{"formula": "VPdNi", "sg": "Imm2", "case": "(110) surface, 10.8 Å film", "xc": "DFT (PBE)", "surface energy σ [J/m2]": 1.92}
{"formula": "CaZnF4", "sg": "I41/a", "case": "(001) surface, 8.2 Å film", "xc": "DFT-LDA", "surface energy σ [J/m2]": 0.92}
{"formula": "(11-20)-oriented rhombohedral Li2MgSnGe2 surface", "sg": "R3m, no. 160", "case": "t_film = 9.0 Å", "xc": "PET-MAD-S 1.6 (machine-learned potential)", "surface energy σ [J/m2]": 0.67}
{"formula": "Ta2VC3", "sg": "P-3m1", "case": "(10-10) surface, 10.8 Å film", "xc": "revPBE", "remark": "doubtful: it includes the strain energy of another functional's geometry", "surface energy σ [J/m2]": 3.19}
{"formula": "(11-20)-oriented rhombohedral HfSiC2 surface", "sg": "R3m, no. 160", "case": "t_film = 8.2 Å", "xc": "PET-OMAD-S (machine-learned potential)", "surface energy σ [J/m2]": 1.51}
{"formula": "(110)-oriented orthorhombic titanium orthosilicate surface", "sg": "Imm2, no. 44", "case": "t_film = 9.7 Å", "xc": "rigid-ion Morse (force field)", "surface energy σ [J/m2]": 1.32}
{"formula": "(010)-oriented monoclinic yttrium hafnate surface", "sg": "C2/m, no. 12", "case": "t_film = 14.1 Å", "xc": "r2SCAN meta-GGA", "surface energy σ [J/m2]": 1.39}
{"formula": "(010)-oriented monoclinic CdZnSb3I surface", "sg": "Cc, no. 9", "case": "t_film = 15.0 Å", "xc": "DFT (PBE)", "remark": "doubtful: it includes the strain energy of another functional's geometry", "surface energy σ [J/m2]": 0.51}
{"formula": "alpha-quartz SiO2", "sg": "P3121", "case": "(0001) surface, 5.5 Å film", "xc": "DFT-LDA", "remark": "doubtful: it includes the strain energy of another functional's geometry", "surface energy σ [J/m2]": 2.54, "lab value": "SiO2 (quartz, P3121): mean surface energy = 0.78 J/m² (powder)"}
{"formula": "(100)-oriented tetragonal LaSi2NbO8 surface", "sg": "I-4m2, no. 119", "case": "t_film = 10.3 Å", "xc": "optB88-vdW", "remark": "doubtful: it includes the strain energy of another functional's geometry", "surface energy σ [J/m2]": 0.68}
{"formula": "(110)-oriented CsCl-type TiZn surface", "case": "t_film = 10.9 Å", "xc": "DFT (PBEsol)", "surface energy σ [J/m2]": 2.13}
{"formula": "W2MoSi6", "sg": "Immm", "case": "(001) surface, 4.8 Å film", "xc": "r2SCAN meta-GGA", "remark": "doubtful: it includes the strain energy of another functional's geometry", "surface energy σ [J/m2]": 2.84}